According to DFT-HSE06, C on Si's site near the interface of SiO2 on 4H-SiC(1-100) (1.3 Å into the 4H-SiC from interface 2, at a site bonded to 3 C + 1 O) (remark: one site in one model; one charge is only metastable; this method missed its lab check; includes rebonding) has a fixed-geometry -2 → -1 level above the valence-band edge of 4H-SiC of 2.52 eV, a Franck-Condon relaxation energy in charge state -1 after the vertical transition from -2 of 0.93 eV and a configuration coordinate displacement ΔQ for the -1/-2 transition of 6.7 amu^½ Å.